Task: estimate the r²SCAN result for an O atom (bonded to 2 Ga and 1 Zn; to 2 Ga and 2 Zn without the defect; 2.70 Å from the defect) at an O vacancy holding two H (charge 0; as two H on metals; the missing O was bonded to 2 Ga and 1 Zn; nearest metals Ga at 1.7 Å, Ga at 1.9 Å, Zn at 3.4 Å, In at 3.9 Å and Ga at 4.1 Å) in low-density amorphous InGaZnO4 (5.24 g/cm³) (remark: not checked against measurements; a learned potential made the glass; with the core hole its sign may differ).
Answer: initial-state O 1s core-level shift (CLS) from the mean O binding energy in the defect-free film 0.36 eV and initial-state ΔBE(O 1s) vs. the same atom without the defect 0.01 eV

Q: What does r²SCAN give for an O atom (bonded to 1 In, 1 Ga and 1 Zn; 2.86 Å from the defect) at an O vacancy (charge 0; the missing O was bonded to 4 In; nearest metals In at 1.7 Å, In at 1.9 Å, In at 2.4 Å, In at 2.7 Å and In at 3.6 Å) in amorphous phase of In-Ga-Zn-O with 2:1:1 cation stoichiometry (remark: not checked against measurements; a learned potential made the glass; with the core hole its sign may differ)?
A: The initial-state O 1s core-level shift (CLS) from the mean O binding energy in the defect-free film is -0.17 eV and the initial-state ΔBE(O 1s) vs. the same atom without the defect is 0.07 eV.

Q: What does r²SCAN give for an O atom (neighbours Ga at 1.90 Å (which has 3 O), In at 2.07 Å (5 O), In at 2.33 Å (6 O), In at 2.40 Å (5 O); 2.42 Å from the defect) at an O vacancy (charge 0; the missing O was bonded to 2 In and 1 Ga; nearest metals Ga at 1.6 Å, In at 1.8 Å, In at 1.9 Å, In at 3.1 Å and Ga at 3.3 Å) in amorphous phase of In-Ga-Zn-O with 4:2:3 cation stoichiometry (remark: not checked against measurements; a learned potential made the glass; with the core hole its sign may differ)?
A: The initial-state O 1s core-level shift (CLS) from the mean O binding energy in the defect-free film is 0.46 eV and the initial-state ΔBE(O 1s) vs. the same atom without the defect is 0.20 eV.

Q: What does r²SCAN give for an O atom (bonded to 1 In, 1 Ga and 2 Zn; 3.19 Å from the defect) at an O vacancy holding one H (charge +1; as H on metal; the missing O was bonded to 1 In, 1 Ga and 2 Zn; nearest metals Zn at 2.0 Å, Zn at 2.0 Å, In at 2.5 Å, Ga at 2.9 Å and Ga at 3.2 Å) in amorphous phase of In-Ga-Zn-O with 3:1:2 cation stoichiometry (remark: not checked against measurements; a learned potential made the glass; without the cell's charged background, about 0.2 eV higher per unit of positive charge; with the core hole its sign may differ)?
A: The initial-state O 1s core-level shift (CLS) from the mean O binding energy in the defect-free film is 0.41 eV and the initial-state ΔBE(O 1s) vs. the same atom without the defect is -0.05 eV.